Calculated properties

crystal  functional  remark  E$_{th}$ (thermochemical, 0 K) [eV]
the gas-phase dissociative electron attachment e⁻ + CrCl → Cr + Cl⁻  CCSD(T)//ωB97X-D3(BJ)  not checked against measurements  0.36
gas-phase dissociative electron attachment e⁻ + BMe2(OCH2CF3) → BMe2 + OCH2CF3⁻  PBE0-D3(BJ)//ωB97X-D3(BJ)  not checked against measurements  3.33
the gas-phase dissociative electron attachment e⁻ + TaCl4(OCH2CF3) → TaCl3(OCH2CF3) + Cl⁻  ωB97M-V//ωB97X-D3(BJ)  not checked against measurements  0.19
HfO⁻ formation by electron attachment to gas-phase HfOCl with loss of a neutral chlorine atom  r2SCAN-D4//ωB97X-D3(BJ)  not checked against measurements  3.79